{"formula": "unmodified ZrO₂(001) in the monoclinic phase", "case": "ordered monolayer of the alcohol C12H26O (R-OH → RO* + H*, R = dodecyl, H* on a surface anion), 2.48 molecules per nm², 2 per cell", "xc": "BEEF-vdW on rev-vdW-DF2 geometries", "remark": "this kind of calculation missed its lab check; such changes were mostly too negative; the surface may rebuild to a lower form; includes a rearrangement of the surface", "work function shift ΔΦ on coating (vacuum-level step, excluding band bending) [eV]": -0.79}
{"formula": "siloxane-bridged (0001) face of α-quartz SiO₂, starting bare, with an added HF loading of 4.9 per nm²", "case": "recoil ejection of Si(OH)2 from the surface, kick along the outward normal to the group Si(OH)2 as a whole, which has 2 Si-O bonds to the surface and whose Si lies 1.32 Å below the highest atom, 1.44 nm² cell at 0 K, one trajectory after a recoil of 19.47 eV, the departing fragment being the kicked atoms with any ligands that hung on them, less any that have broken away", "xc": "r2SCAN molecular dynamics", "restoring force acting on the outgoing fragment, t = 6.94 fs [eV/Å]": 8.11, "restoring force acting on the outgoing fragment, t = 14.11 fs [eV/Å]": 8.80, "restoring force acting on the outgoing fragment, t = 23.1 fs [eV/Å]": 8.33, "restoring force acting on the outgoing fragment, t = 34.56 fs [eV/Å]": 7.78, "restoring force acting on the outgoing fragment, t = 54.28 fs [eV/Å]": 1.40, "restoring force acting on the outgoing fragment, t = 81.61 fs [eV/Å]": 1.17}
{"formula": "clean (1̄11) face of HfO₂ in the monoclinic phase", "case": "N atom (bonded to 3 Si, and to Hf of the surface) of intact adsorbed trisilylamine, coverage 0.76 per nm²", "xc": "r2SCAN ΔSCF on r2SCAN+rVV10 geometries", "remark": "not checked against measurements; at best metastable, as a reacted form is lower", "N 1s binding energy shift relative to N bonded to 3 Si in gas-phase SiH₃(NSi₂H₆) [eV]": -0.64, "initial-state part of BE(N 1s) − BE(1s of N bonded to 3 Si in SiH₃(NSi₂H₆) gas) [eV]": 0.95, "electronic relaxation part of the nitrogen 1s XPS shift, referenced to N attached to 3 Si in SiH₃(NSi₂H₆) vapour [eV]": -1.59}
{"formula": "amorphous In-Ga-Zn oxide (In:Ga:Zn = 3:2:1)", "case": "O atom (of a hydroxyl; neighbours Zn at 1.97 Å (which has 5 O), Zn at 2.16 Å (4 O), In at 2.22 Å (6 O); H at 0.984 Å; 0.98 Å from the defect) at interstitial H (charge +1; as a hydroxyl; nearest metals Zn at 2.4 Å, In at 2.5 Å, Zn at 2.5 Å, Ga at 2.6 Å and Zn at 2.7 Å), 1 eV broadening, energy scale calibrated to ZnO's measured peak", "xc": "LAK with a full core hole on r2SCAN geometries", "remark": "not checked against measurements; a learned potential made the glass", "O K-edge peak absorption cross section (single peak) [Mb]": 1.57}
{"formula": "bare (110) surface of GaAs", "case": "etch step *GaCl2 + Cl2(g) → *GaCl2-Cl + Cl (on 1 As), where Cl is shared with Ga (Cl2 splitting its Cl-Cl bond; once the site has reacted with 2 Cl2), 1.35 nm² cell", "xc": "r2SCAN+rVV10", "remark": "not checked against measurements; a barrierless path may exist; a higher saddle may lie on the way; a lower path may exist; the molecule first splits at other atoms; the saddle covers only a later part of the step", "activation energy relative to the start of the reaction path [eV]": 0.28, "TS energy relative to isolated reactants [eV]": -3.08}
{"formula": "ZrB₂", "sg": "P6/mmm", "case": "zinc diffusion by exchange with a vacancy, on Zr's site, paired with a vacancy of Zr, rich limits set by the pure elements or spontaneous vacancies, ignoring other compounds", "xc": "optB86b-vdW on r2SCAN geometries", "remark": "the same calculation in r2SCAN missed its lab check; may not be converged with the cell's size; diffusion in real samples may be far faster", "Zr-rich activation energy for diffusion via equilibrium vacancies [eV]": 9.97, "B-rich activation energy for diffusion via equilibrium vacancies [eV]": 6.81}
{"formula": "amorphous GaZnO_x (Ga/Zn = 1/5)", "case": "Zn atom (bonded to 4 O; 2.59 Å from the defect) at interstitial H (charge -1; as a hydroxyl; nearest metals Zn at 2.4 Å, Zn at 2.5 Å, Zn at 2.6 Å, Zn at 2.6 Å and Zn at 2.8 Å)", "xc": "r2SCAN", "remark": "such values missed their lab check; a learned potential made the glass; it may ionize in a larger cell; metals trap two of the electrons, and in HSE06 such forms are almost never as stable as charge +1; includes a lasting rearrangement of the glass", "⁶⁷Zn quadrupolar coupling constant C_Q [MHz]": 25.9, "η (EFG)": 0.33}
{"formula": "3R-MoS₂", "sg": "R3m", "case": "Rh_{Mo}", "xc": "DD-RSH-CAM", "free-to-bound emission linewidth at 300 K (electron capture in charge state 0) [eV]": 0.18}
{"formula": "clean Cu(111)", "case": "reaction NH3 → NH2* + H* (dissociative adsorption), 0.88 nm² cell", "xc": "transition-state theory on r2SCAN+rVV10", "remark": "this method missed its lab check on barriers", "base-10 logarithm of the rate constant (s⁻¹) at 400 °C, with the adsorbed state as the initial state": 2.0}
{"formula": "ZnO", "case": "(Li_{Zn} + Li_{Zn}) complex, charge -1, spin 1/2, about C1 symmetry, nucleus: O with 4 Zn at 1.95 to 1.99 Å, 3.06 Å from the atom with the most spin", "xc": "r2SCAN on HSE06 geometries", "eQV_zz/h at the ¹⁷O nucleus [MHz]": -0.61, "net spin within the atom's Voronoi cell [electrons]": 0.036}
{"formula": "β-Si₃N₄", "case": "(Hᵢ + O_{N}) complex, on the N site with 3 Si neighbours at a mean 1.74 Å, net spin 1 μB at charge -1 and 0 μB at charge -2, in a metastable form at charge -1", "xc": "HISS", "remark": "one charge is never the lowest (negative U); it has rearranged away from the named sites; the pair isn't bound at some charges", "configuration-coordinate difference ΔQ between the q = -1 and q = -2 equilibrium geometries [amu^½ Å]": 5.32, "largest atomic displacement between the -1 and -2 charge states [angstrom]": 0.96}
{"formula": "HfZrO4", "sg": "Pc", "case": "Al on Hf's site next to Ga on Hf's site, polar orthorhombic phase, Hf and Zr in alternate (001) planes, charge -1, spin 1/2, about C1 symmetry, nucleus: Zr with 7 O at 2.02 to 2.31 Å, 2.22 Å from the atom with the most spin", "xc": "DD-PBE0 on HSE06 geometries", "remark": "this charge is never the stable one", "net spin within the atom's Voronoi cell [electrons]": -0.007}
{"formula": "AlN", "case": "Cr_{Al}, net spin 3 μB at charge 0 and 4 μB at charge -1", "xc": "DD-r2SCAN", "remark": "such values missed their lab check", "energy released on relaxing charge state 0 from the equilibrium geometry of charge state -1 to its own [eV]": 0.86, "HR factor, q = 0, starting at the q = -1 geometry": 11, "effective vibrational energy ħΩ of the charge 0 state along the 0/-1 configuration coordinate [meV]": 72, "energy released on relaxing charge state -1 from the equilibrium geometry of charge state 0 to its own [eV]": 0.86, "HR factor, q = -1, starting at the q = 0 geometry": 12, "effective vibrational energy ħΩ of the charge -1 state along the 0/-1 configuration coordinate [meV]": 67}
{"formula": "gaseous OAc", "case": "name: the neutral radical of the acetato ligand", "xc": "G0W0@ωB97X-D3(BJ)//ωB97X-D3(BJ)", "remark": "not checked against measurements", "vertical ionization energy from occupied level 7 (counted from the HOMO, degenerate levels as one) [eV]": 16.7, "vertical ionization energy from occupied level 8 (counted from the HOMO, degenerate levels as one) [eV]": 16.9, "vertical ionization energy from occupied level 9 (counted from the HOMO, degenerate levels as one) [eV]": 17.2, "vertical ionization energy from occupied level 10 (counted from the HOMO, degenerate levels as one) [eV]": 17.5, "vertical ionization energy from occupied level 11 (counted from the HOMO, degenerate levels as one) [eV]": 18.8, "vertical ionization energy from occupied level 12 (counted from the HOMO, degenerate levels as one) [eV]": 19.2}
{"formula": "clean Co(0001)", "case": "N atom (bonded to 2 H and C, and to Co of the surface) of intact adsorbed BuNH2, coverage 1.19 per nm²", "xc": "PBEsol ΔSCF on r2SCAN+rVV10 geometries", "remark": "not checked against measurements", "core-level N 1s binding-energy shift (relative to N bonded to 2 H and C in gaseous BuNH2, after adding the adsorbate-free surface's work function) [eV]": -0.02}
{"formula": "the reaction H2* + I* → HI* + H* on Al/Cu-terminated θ-CuAl2(101)", "xc": "harmonic transition-state theory on optB88-vdW//rev-vdW-DF2", "remark": "the same calculation in rev-vdW-DF2 missed its lab check on barriers", "log10 of the forward rate constant in site⁻¹ s⁻¹ at 200 °C and unit coverages": -3.4, "log10 of the forward rate constant in site⁻¹ s⁻¹ at 300 °C and unit coverages": -1.1, "log10 of the forward rate constant in site⁻¹ s⁻¹ at 400 °C and unit coverages": 0.5, "log10 of the reverse rate constant in s⁻¹ at 300 °C, per site at unit coverages": 12.2}
{"formula": "CH₃CH(CH₃)OH adsorbed on the Mo(110) surface with 2.3 preadsorbed EtCp ligands per nm²", "case": "1.75 nm² cell", "xc": "rev-vdW-DF2", "total net Bader charge summed over the adsorbate atoms [e]": -0.04, "ΔΦ (after minus before adsorption) [eV]": -0.18, "highest-frequency harmonic mode of the adsorbate [cm-1]": 3554}
{"formula": "amorphous InGaO_x (In/Ga = 1/5)", "case": "Ga atom (with a share of the trapped electrons; neighbours O at 1.89, 1.89 and 1.94 Å; nearest metal Ga at 2.49 Å; 4.55 Å from the defect) at an O vacancy holding one H (charge -1; as H on metal; the missing O was bonded to 3 Ga; nearest metals Ga at 1.6 Å, Ga at 1.8 Å, Ga at 2.5 Å, Ga at 3.4 Å and Ga at 3.6 Å)", "xc": "LAK on r2SCAN geometries", "remark": "such values missed their lab check; a learned potential made the glass; metals trap two of the electrons, and in HSE06 such forms are almost never as stable as charge +1", "gallium-71 quadrupolar coupling C_Q [MHz]": 16.4, "η (EFG)": 0.66}
{"formula": "scission by HF(aq) with HCl(aq) of the Si–N bond in the Si(NH₂)F₂-NHSiH₃ cluster model of SiN_x", "case": "3 further explicit waters, etchant at 1 mol/L, its parts already together, associative path", "xc": "PBE0-D3(BJ)/SMD//B3LYP-D4", "remark": "this method missed its lab check; probably overstates the barrier, as another protonated group would leave first; ωB97M-V's Si-N barriers are far below those from measured etch rates", "ΔG‡ at 25 °C (maximum rise in G from the reactants or any prior minimum) [kJ/mol]": 56.3, "log10 of the reaction rate per bond in 1/s from the Eyring equation at 25 °C with the preassociated etchant complex at 1 M": 2.9}
{"formula": "a free-standing (111) film of 6 cation layers cut from monoclinic (P21/c) ZrO2", "case": "bare, doped with 2 Gd for Zr and 1 O vacancy per 49 Å² cell, dopants in the outermost cation layer", "xc": "r2SCAN on r2SCAN+rVV10 geometries", "remark": "the same calculation in r2SCAN+rVV10 missed its lab check", "energy change on dopant segregation from the film center (negative if energetically preferred) [eV per Gd]": -0.942}
{"formula": "amorphous ZrO2 on amorphous Al2O3", "case": "Al atom (bonded to 5 O at 1.78 to 1.96 Å; 3.5 Å from the defect's centre; 2.3 Å into the amorphous Al2O3 from the interface) at interstitial H (charge +1; 1.8 Å into the amorphous Al2O3 from the interface) in a stack", "xc": "PBEsol ΔSCF on HSE06 geometries", "remark": "atoms' shifts narrowly missed their lab check; one small model of the interface; the frozen core made Al's shifts 12% off in test molecules", "EB − ⟨EB⟩ for Al 2p (average taken inside the amorphous Al₂O₃ without the defect) [eV]": 0.35, "Al 2p ΔBE (initial-state part, ref. mean BE inside a-Al₂O₃ without the defect) [eV]": 0.47, "final-state term in ΔEB(Al 2p), taking the interior mean of the defect-free amorphous Al₂O₃ as zero [eV]": -0.12}
{"formula": "gas-phase reaction CoCl₂ + HN(CH₃)₂ → Co(N(CH₃)₂)Cl + HCl", "xc": "collision-limit rate theory on CCSD(T)//ωB97X-D3(BJ)", "remark": "the same calculation in ωB97M-V missed its lab check on rates; no saddle was found, and the real rate may be far lower; the pair may be trapped as a complex", "log10 k∞ at 100 °C (upper limit, k∞ in cm³ molecule⁻¹ s⁻¹)": -20.1, "log10 k∞ at 200 °C (upper limit, k∞ in cm³ molecule⁻¹ s⁻¹)": -17.7, "log10 k∞ at 300 °C (upper limit, k∞ in cm³ molecule⁻¹ s⁻¹)": -16.1, "log10 k∞ at 400 °C (upper limit, k∞ in cm³ molecule⁻¹ s⁻¹)": -15.0}
{"formula": "3C-SiC", "sg": "F-43m", "case": "B on Si's site next to B on Si's site, 3C polytype, charge -1, spin 1/2, about Cs symmetry, nucleus: C with 1 B at 1.67 Å and 2 Si at 1.87 Å, with the most spin", "xc": "HSE06", "carbon-13 contact hyperfine coupling [MHz]": 70.7, "dipolar part of the ¹³C hyperfine interaction, (A∥ − A_iso)/2 [MHz]": 53.5, "net spin within the atom's Voronoi cell [electrons]": 0.600, "spin-up minus spin-down s occupation in the atom's PAW sphere [electrons]": 0.020, "p-orbital spin population in the atom's PAW sphere [electrons]": 0.301}
{"formula": "N₂O(ads) → N₂(ads) + O(ads) on Ru(0001) at a PhEt precoverage of 1.3 nm⁻²", "case": "1.59 nm² cell, PhEt: ethylbenzene", "xc": "harmonic transition-state theory on rev-vdW-DF2", "remark": "this method missed its lab check on clean surfaces' barriers", "log10(k1/s⁻¹), forward step, T = 200 °C": 11.8, "log10(k1/s⁻¹), forward step, T = 300 °C": 12.1, "log10(k1/s⁻¹), forward step, T = 400 °C": 12.3, "log10 of the reverse rate constant in s⁻¹ at 300 °C, per site at unit coverages": -11.7, "log10(reaction probability per collision from the gas) at 300 °C, site blocking by the layer ignored": 0.0}